{"compound": "La2YP3", "space_group": "I4/mmm", "method": "r2SCAN+rVV10", "perceptual lightness L*": 63, "CIELAB a*": 3, "CIELAB b*": -1, "chroma (C*ab)": 3}
{"compound": "RaPu(PO4)2", "space_group": "C2/c", "method": "HSE06", "calculated direct band gap [eV]": 3.29}